{"compound": "monoclinic ordered In0.5Sc0.25Al0.25N", "space_group": "Pm, monoclinic", "system": "ε_biax = +3% in the (100) plane", "method": "HSEsol", "calculated smallest direct gap [eV]": 1.962}